Simulation summary

Task: estimate the GGA-PBEsol result for CuGePAs [R3m].
Answer: product of resistivity and electron mean free path, averaged over directions 18.98 10⁻¹⁶ Ω m², bulk resistivity × MFP, basal plane 15.81 10⁻¹⁶ Ω m², out-of-plane (c-axis) ρλ product 31.65 10⁻¹⁶ Ω m², ν (Hill average) 0.339, polycrystalline P-wave velocity 4.880 km/s and transverse sound velocity v_t of the polycrystalline aggregate 2.411 km/s

Task: estimate the HISS result for monoclinic InBY4Sb6 [Cm].
Answer: theoretical band gap 0.00 eV

Task: estimate the r²SCAN result for tetragonal VGeAs [I4mm].
Answer: formation enthalpy -0.15 eV atom⁻¹

Task: estimate the HSE06 result for rhombohedral HgSr2O3 [R-3m].
Answer: average nearest-neighbor distance 2.258 angstrom, cell parameter a 3.762 angstrom, c lattice constant 28.15 angstrom and mean distance between the strontium site and the 6 closest atoms 2.564 angstrom